Simulation summary

Q: What does r²SCAN give for As_Ga at the Ga core of the Lomer edge dislocation in cubic gallium monoarsenide (GaAs) (space group F-43m) (Burgers vector 1/2⟨110⟩, line along ⟨110⟩, glide plane (001), core structure: 5/7 ring, one defect per 16.0 Å of line) (remark: the crystal between the cell's cores is strongly sheared)?
A: The distance from As to its nearest atom (at the core, charge +2) is 2.44 Å, the Löwdin charge of As (at the core, charge +2) is 0.22 e, the distance of its best site from the core's centre (charge +2) is 2.1 Å and the excess Voronoi volume of its best site in the clean core (charge +2) is 1.9 %.